{"formula": "tetragonal Mg5Se4Te", "sg": "I-4m2", "xc": "r2SCAN meta-GGA", "orientationally averaged effective hole mass (harmonic average) [m_0]": 0.726}